Computed values

According to PBE, tetragonal LuNbO₄ (space group P4̄m2) has a harmonic mean of the directional hole effective masses of 1.599 m0.